According to DFT (r2SCAN), the neutral V_Pt defect in Pt3Sn2 [Cmcm, no. 63] (under platinum-rich conditions) has a formation enthalpy of 0.82 eV.

According to r2SCAN+rVV10, Ba7Ta6O21 [P63/mmc, no. 194] has a ρ of 8.19 g/cm^3, a ΔE vs. competing phases of 29 meV per atom and a cohesive energy of 7.00 eV/atom.

According to DD-r2SCANH with spin-orbit coupling, NASICON-type NaTi2(AsO4)3 has a calculated VBM–CBM gap of 5.64 eV.

According to HSE06+D3, Y2GaAlS6 [R3m, no. 160] has a calculated direct band gap of 2.10 eV, a calculated E_gap with SO coupling of 2.06 eV, a ρ of 3.49 g/cm^3 and a ΔE vs. competing phases of 129 meV per atom.

At the r2SCAN+rVV10 level, K5As4 [P-1] shows a modulus of rigidity of 6 GPa and a Young's modulus of 15 GPa.

According to DFT (r2SCAN), V5ReSi2 [P-4m2, no. 115] has a net spin moment of 0.00 Bohr magnetons per atom.

According to DFT (r2SCAN), GdSn23O47F [Amm2, no. 38] has an E_f of -1.93 eV/atom.

According to an estimate of Ce³⁺'s light (r2SCAN+U ΔSCF and a learned potential's force constants), Y2HfO5 [Cmcm, no. 63] has a predicted Stokes shift ΔS of the Ce³⁺ activator of 0.54 eV and an estimated FWHM of each of the two Ce³⁺ emission bands at 300 K of 314 meV.

At the hybrid DFT (HSE06) level, Ca3SiO [P63/mmc, no. 194] shows an E_f of -1.48 eV/atom.

At the DFT (r2SCAN) level, the (001) surface of Co5Ge [Cmme] (slab: large) shows a meta-GGA (r2SCAN) adsorption energy for *O of 0.47 eV.

At the hybrid DFT (HSE06) level, Sr3Cl2F4 [Amm2, no. 38] shows a calculated VBM–CBM gap of 7.17 eV.

According to hybrid DFT (HSE06), Ca2TeO5 [Pnma, no. 62] has a calculated direct band gap of 3.85 eV and a calculated E_gap with SO coupling of 3.85 eV.

At the hybrid DFT (HSE06) level, Hg(HF)(OH)F [P21, no. 4] shows a calculated VBM–CBM gap of 3.46 eV.

At the HSE06+D3 level, Sr19In2Sn19O40 [C2, no. 5] shows a mean atomic volume of 19.7 A^3/atom.

According to r2SCAN+rVV10, LaCuTeS [P21/c, no. 14] has a modulus of rigidity of 37 GPa and a Young's modulus of 94 GPa.

At the DFT (PBEsol) level, LaCoAl (001) [C2/m, no. 12] (without spin polarization) shows a surface energy γ of 0.91 J m⁻².